r2SCAN gives Ti4NbIr5 [P4/mmm] a states at the Fermi level of 0.70 per eV per atom.